According to hybrid DFT (HSE06), a Ga–C defect pair (Ga<sub>Al</sub>–C<sub>N</sub>) in wurtzite aluminium nitride (charge +1, spin 1, about C1 symmetry, nucleus: Al with 3 N at 1.85 to 1.89 Å and 1 C at 1.98 Å, 1.98 Å from the atom with the most spin) (remark: the isotropic part lacks core polarization) has an isotropic ²⁷Al HFCC of -19.0 MHz and a ²⁷Al anisotropic hyperfine constant b (A∥ = a + 2b) of 2.29 MHz.